Simulation summary

formation of 2 NH₂* from N₂H₄* on Ru(0001) with acac preadsorbed at an areal density of 2.5 nm⁻², 1.59 nm² cell, acac: acetylacetonate by harmonic transition-state theory on rev-vdW-DF2 (remark: this method missed its lab check on clean surfaces' barriers) => decadic logarithm of the forward rate coefficient in s⁻¹ at 200 °C 7.0, decadic logarithm of the forward rate coefficient in s⁻¹ at 300 °C 8.1, decadic logarithm of the forward rate coefficient in s⁻¹ at 400 °C 9.0, 300 °C reverse rate constant per site at unit coverages, log10(k/s⁻¹) -2.4
bond scission of adsorbed CH2CHCH2O that gives CH2CHCH2* and O* on cobalt (0001) by harmonic transition-state theory on RPBE//rev-vdW-DF2 => decadic logarithm of the forward rate coefficient in s⁻¹ at 200 °C 8.4, decadic logarithm of the forward rate coefficient in s⁻¹ at 300 °C 9.3, decadic logarithm of the forward rate coefficient in s⁻¹ at 400 °C 9.9, 300 °C reverse rate constant per site at unit coverages, log10(k/s⁻¹) 2.3
the reaction SiHN(CH3)2* → SiN(CH3)2* + H* on Si-terminated Mo3Si(110) by harmonic transition-state theory on rev-vdW-DF2 (remark: this method missed its lab check on barriers) => decadic logarithm of the forward rate coefficient in s⁻¹ at 200 °C 10.5, decadic logarithm of the forward rate coefficient in s⁻¹ at 300 °C 11.1, decadic logarithm of the forward rate coefficient in s⁻¹ at 400 °C 11.5
WO2Cl* → WOCl* + O* on the Si-terminated tetragonal WSi2(112) surface by harmonic transition-state theory on optB88-vdW//rev-vdW-DF2 (remark: the same calculation in rev-vdW-DF2 missed its lab check on barriers; the saddle has no imaginary mode on a rigid slab) => decadic logarithm of the forward rate coefficient in s⁻¹ at 200 °C 1.2, decadic logarithm of the forward rate coefficient in s⁻¹ at 300 °C 3.3, decadic logarithm of the forward rate coefficient in s⁻¹ at 400 °C 4.7
TaCl5_ads → TaCl4_ads + Cl_ads on aluminum-terminated Al3Ta(110) by harmonic transition-state theory on optB88-vdW//rev-vdW-DF2 (remark: the same calculation in rev-vdW-DF2 missed its lab check on barriers; the program warned about an electronic state) => decadic logarithm of the forward rate coefficient in s⁻¹ at 200 °C 9.6, decadic logarithm of the forward rate coefficient in s⁻¹ at 300 °C 10.1, decadic logarithm of the forward rate coefficient in s⁻¹ at 400 °C 10.5, 300 °C reverse rate constant per site at unit coverages, log10(k/s⁻¹) 1.6, log10 of the reactive sticking coefficient at 300 °C 0.0
CH3CHCH* dissociation to CH3CCH* + H* on the Al3Sc(111) surface exposing both Al and Sc by harmonic transition-state theory on r2SCAN+rVV10//rev-vdW-DF2 (remark: the same calculation in rev-vdW-DF2 missed its lab check on barriers) => decadic logarithm of the forward rate coefficient in s⁻¹ at 200 °C 8.6, decadic logarithm of the forward rate coefficient in s⁻¹ at 300 °C 9.2, decadic logarithm of the forward rate coefficient in s⁻¹ at 400 °C 9.6, 300 °C reverse rate constant per site at unit coverages, log10(k/s⁻¹) 5.8
Ni(PF3)3(a) → Ni(PF3)2(a) + PF3(a), NiSi(111), Ni/Si termination by harmonic transition-state theory on optB88-vdW//rev-vdW-DF2 (remark: the same calculation in rev-vdW-DF2 missed its lab check on barriers; an earlier saddle may be higher) => decadic logarithm of the forward rate coefficient in s⁻¹ at 200 °C 6.5, decadic logarithm of the forward rate coefficient in s⁻¹ at 300 °C 7.5, decadic logarithm of the forward rate coefficient in s⁻¹ at 400 °C 8.2, 300 °C reverse rate constant per site at unit coverages, log10(k/s⁻¹) 3.8
splitting of chemisorbed CH3CHCH3 into adsorbed CH3CCH3 and a hydrogen adatom on Si-terminated C54-type TiSi2(111) by harmonic transition-state theory on optB88-vdW//rev-vdW-DF2 (remark: the same calculation in rev-vdW-DF2 missed its lab check on barriers) => decadic logarithm of the forward rate coefficient in s⁻¹ at 200 °C 4.0, decadic logarithm of the forward rate coefficient in s⁻¹ at 300 °C 5.5, decadic logarithm of the forward rate coefficient in s⁻¹ at 400 °C 6.6, 300 °C reverse rate constant per site at unit coverages, log10(k/s⁻¹) 10.0
reaction HF* + O* → OH* + F* on Rh(111) by harmonic transition-state theory on rev-vdW-DF2 (remark: this method missed its lab check on barriers; a lower minimum lies just before the saddle) => log10 of the forward rate constant in site⁻¹ s⁻¹ at 200 °C and unit coverages 10.5, log10 of the forward rate constant in site⁻¹ s⁻¹ at 300 °C and unit coverages 10.8, log10 of the forward rate constant in site⁻¹ s⁻¹ at 400 °C and unit coverages 10.9
ligand detachment step Al(N(CH3)2)(a) → Al(a) + N(CH3)2(a) on the Mo(110) slab by harmonic transition-state theory on rev-vdW-DF2 (remark: this method missed its lab check on barriers) => decadic logarithm of the forward rate coefficient in s⁻¹ at 200 °C 7.3, decadic logarithm of the forward rate coefficient in s⁻¹ at 300 °C 8.3, decadic logarithm of the forward rate coefficient in s⁻¹ at 400 °C 9.0, 300 °C reverse rate constant per site at unit coverages, log10(k/s⁻¹) 7.0
elementary step Al(CH3)Cl2* → AlCl2* + CH3* on Al-terminated γ-phase TiAl(110) by harmonic transition-state theory on rev-vdW-DF2 (remark: this method missed its lab check on barriers) => decadic logarithm of the forward rate coefficient in s⁻¹ at 200 °C 8.3, decadic logarithm of the forward rate coefficient in s⁻¹ at 300 °C 9.0, decadic logarithm of the forward rate coefficient in s⁻¹ at 400 °C 9.5, 300 °C reverse rate constant per site at unit coverages, log10(k/s⁻¹) 11.0, log10 of the reactive sticking coefficient at 300 °C 0.0
bond scission in adsorbed AlH3(N(CH3)3) yielding the adsorbates AlH3 and N(CH3)3 on the W(110) facet by harmonic transition-state theory on RPBE//rev-vdW-DF2 (remark: the barrier may be too low, as DFT didn't follow the whole path; it probably has a faster way to split) => decadic logarithm of the forward rate coefficient in s⁻¹ at 200 °C -2.5, decadic logarithm of the forward rate coefficient in s⁻¹ at 300 °C 0.2, decadic logarithm of the forward rate coefficient in s⁻¹ at 400 °C 2.1, 300 °C reverse rate constant per site at unit coverages, log10(k/s⁻¹) 6.1, log10 of the reactive sticking coefficient at 300 °C 0.0
reaction Rh(C2H4)2(Cp)* → Rh(cyclo[CCHCHCHCH])(C2H4)2* + H* on Al/Rh-terminated RhAl(110) by harmonic transition-state theory on optB88-vdW//rev-vdW-DF2 (remark: the same calculation in rev-vdW-DF2 missed its lab check on barriers) => decadic logarithm of the forward rate coefficient in s⁻¹ at 200 °C 7.9, decadic logarithm of the forward rate coefficient in s⁻¹ at 300 °C 8.7, decadic logarithm of the forward rate coefficient in s⁻¹ at 400 °C 9.3, 300 °C reverse rate constant per site at unit coverages, log10(k/s⁻¹) -0.7, log10 of the reactive sticking coefficient at 300 °C -1.6
MoSi2(10-11) surface reaction SiBrCH3* → SiCH3* + Br* (hexagonal crystal structure, Si-terminated slab) by harmonic transition-state theory on optB88-vdW//rev-vdW-DF2 (remark: the same calculation in rev-vdW-DF2 missed its lab check on barriers; the surface itself rearranges; no saddle, as the path falls straight to the products) => decadic logarithm of the forward rate coefficient in s⁻¹ at 200 °C 11.6, decadic logarithm of the forward rate coefficient in s⁻¹ at 300 °C 11.7, decadic logarithm of the forward rate coefficient in s⁻¹ at 400 °C 11.8, 300 °C reverse rate constant per site at unit coverages, log10(k/s⁻¹) 7.7
the reaction Mo(NH3)(CO)* → Mo(NH2)(CO)* + H* on Mo/N-terminated β-Mo2N(001) by harmonic transition-state theory on RPBE//rev-vdW-DF2 => decadic logarithm of the forward rate coefficient in s⁻¹ at 200 °C 0.0, decadic logarithm of the forward rate coefficient in s⁻¹ at 300 °C 2.0, decadic logarithm of the forward rate coefficient in s⁻¹ at 400 °C 3.5, 300 °C reverse rate constant per site at unit coverages, log10(k/s⁻¹) -2.4
the reaction NiO(EtCp)* → Ni(EtCp)* + O* on Ni(111) by harmonic transition-state theory on RPBE//rev-vdW-DF2 => decadic logarithm of the forward rate coefficient in s⁻¹ at 200 °C 10.9, decadic logarithm of the forward rate coefficient in s⁻¹ at 300 °C 11.3, decadic logarithm of the forward rate coefficient in s⁻¹ at 400 °C 11.5, 300 °C reverse rate constant per site at unit coverages, log10(k/s⁻¹) 9.1
reaction Ti(N(CH3)2)* → Ti(CH3NCH2)* + H* on Si-terminated TiSi(210) (axes b < c < a) by harmonic transition-state theory on RPBE//rev-vdW-DF2 (remark: the barrier may be too low, as DFT didn't follow the whole path) => decadic logarithm of the forward rate coefficient in s⁻¹ at 200 °C 4.0, decadic logarithm of the forward rate coefficient in s⁻¹ at 300 °C 5.4, decadic logarithm of the forward rate coefficient in s⁻¹ at 400 °C 6.4, 300 °C reverse rate constant per site at unit coverages, log10(k/s⁻¹) 8.5
the reaction Ir(cod)(Cp)* → Ir(cyclo[CCHCHCHCH])(cod)* + H* on Ir(211), cod: 1,5-cyclooctadiene by harmonic transition-state theory on rev-vdW-DF2 (remark: this method missed its lab check on barriers) => decadic logarithm of the forward rate coefficient in s⁻¹ at 200 °C 7.1, decadic logarithm of the forward rate coefficient in s⁻¹ at 300 °C 8.2, decadic logarithm of the forward rate coefficient in s⁻¹ at 400 °C 9.0, 300 °C reverse rate constant per site at unit coverages, log10(k/s⁻¹) -21.5, log10 of the reactive sticking coefficient at 300 °C 0.0
reaction star-C4* → CCC* + C* on Si-terminated IrSi(011) (axes b < a < c), star-C4: three bare carbon atoms around a fourth by harmonic transition-state theory on rev-vdW-DF2 (remark: this method missed its lab check on barriers) => decadic logarithm of the forward rate coefficient in s⁻¹ at 200 °C -0.2, decadic logarithm of the forward rate coefficient in s⁻¹ at 300 °C 2.3, decadic logarithm of the forward rate coefficient in s⁻¹ at 400 °C 4.0, 300 °C reverse rate constant per site at unit coverages, log10(k/s⁻¹) 5.3
the reaction Ru(Me-amd)* + H* → Ru* + HMe-amd* on Al-terminated RuAl(100), HMe-amd: N,N'-dimethylacetamidine, Me-amd: N,N'-dimethylacetamidinate by harmonic transition-state theory on r2SCAN+rVV10//rev-vdW-DF2 (remark: the same calculation in rev-vdW-DF2 missed its lab check on barriers; the saddle is only one stage's, and another may be higher; a lower path, on which other bonds change too, may exist; DFT didn't follow the whole path) => log10 of the forward rate constant in site⁻¹ s⁻¹ at 200 °C and unit coverages -1.5, log10 of the forward rate constant in site⁻¹ s⁻¹ at 300 °C and unit coverages 1.0, log10 of the forward rate constant in site⁻¹ s⁻¹ at 400 °C and unit coverages 2.7, 300 °C reverse rate constant per site at unit coverages, log10(k/s⁻¹) 3.6
SiCl3I_ads → SiCl2I_ads + Cl_ads on silicon-terminated CoSi2(111) by harmonic transition-state theory on RPBE//rev-vdW-DF2 (remark: the reactant is unbound in this method, so this means little) => decadic logarithm of the forward rate coefficient in s⁻¹ at 200 °C -1.0, decadic logarithm of the forward rate coefficient in s⁻¹ at 300 °C 1.5, decadic logarithm of the forward rate coefficient in s⁻¹ at 400 °C 3.3
dissociation of adsorbed CH2OH to adsorbed CHOH and H on Sc/Si-terminated ScSi(010) (unit cell with c < a < b) by harmonic transition-state theory on rev-vdW-DF2 (remark: this method missed its lab check on barriers) => decadic logarithm of the forward rate coefficient in s⁻¹ at 200 °C -3.6, decadic logarithm of the forward rate coefficient in s⁻¹ at 300 °C -0.8, decadic logarithm of the forward rate coefficient in s⁻¹ at 400 °C 1.2, 300 °C reverse rate constant per site at unit coverages, log10(k/s⁻¹) 4.7
SiHN(CH3)2_ads → SiN(CH3)2_ads + H_ads on silicon-terminated TaSi2(10-12) by harmonic transition-state theory on r2SCAN+rVV10//rev-vdW-DF2 (remark: the same calculation in rev-vdW-DF2 missed its lab check on barriers) => decadic logarithm of the forward rate coefficient in s⁻¹ at 200 °C 12.6, decadic logarithm of the forward rate coefficient in s⁻¹ at 300 °C 12.9, decadic logarithm of the forward rate coefficient in s⁻¹ at 400 °C 13.1, 300 °C reverse rate constant per site at unit coverages, log10(k/s⁻¹) 10.0
dissociation CoI* → Co* + I* on Co/Si-terminated CoSi(100) by harmonic transition-state theory on optB88-vdW//rev-vdW-DF2 (remark: the same calculation in rev-vdW-DF2 missed its lab check on barriers) => decadic logarithm of the forward rate coefficient in s⁻¹ at 200 °C 4.0, decadic logarithm of the forward rate coefficient in s⁻¹ at 300 °C 5.4, decadic logarithm of the forward rate coefficient in s⁻¹ at 400 °C 6.5, 300 °C reverse rate constant per site at unit coverages, log10(k/s⁻¹) 11.9